{"compound": "monoclinic InGaZnO₄", "space_group": "P2/m, monoclinic", "system": "W-vacancy pair (WIn–VGa), Ga and Zn ordered in rows, charge +1, spin 1/2, on the In site with 6 O at a mean 2.19 Å, about C1 symmetry, nucleus: Zn with 4 O at 1.95 to 2.00 Å, 1.96 Å from the atom with the most spin", "method": "DD-PBE0 on HSE06 geometries", "remark": "not fully relaxed", "quadrupole coupling eQVzz/h of ⁶⁷Zn [MHz]": -8.37, "net spin on the atom (in its Voronoi cell) [electrons]": 0.009}
{"compound": "ZnO", "system": "Ga-vacancy pair (GaZn–VZn), charge 0, spin 1/2, about C1 symmetry, nucleus: Zn with 4 O at 1.93 to 2.00 Å, 2.0 Å from the atom with the most spin", "method": "r2SCAN on HSE06 geometries", "quadrupole coupling eQVzz/h of ⁶⁷Zn [MHz]": 13.5, "net spin on the atom (in its Voronoi cell) [electrons]": 0.010}